Simulation summary

HSE06 ΔSCF on r2SCAN+rVV10 geometries predicts that a surface Ti atom (bonded to 5 O, and to F of the adsorbate; 0.5 Å below the adsorbate-free surface's top heavy atom; one of 2 alike) beside reacted NF3 (split into NO (with O from the slab, with no bond to the surface) and 3 × F (on Ti)) on clean anatase TiO₂(101) (coverage 0.86 per nm²) (remark: its lab check passed, but had no case like this; its calibration, in a metal, may not carry over; other products may be lower; less sure for a transition metal in a compound) has a Ti 2p3/2 binding energy (referenced to the vacuum level of the adsorbate-free surface, calibrated to one measured line) of 463.96 eV.